Q: What does PET-OMAD-S (machine-learned potential) give for PtAgRh3 in R3m?
A: The c44 is 73.66 GPa, the Hill-averaged Poisson ratio is 0.315, the vL (polycrystal) is 5.035 km/s, the polycrystalline shear wave velocity is 2.619 km/s and the Debye temperature from elastic wave velocities is 359.0 K.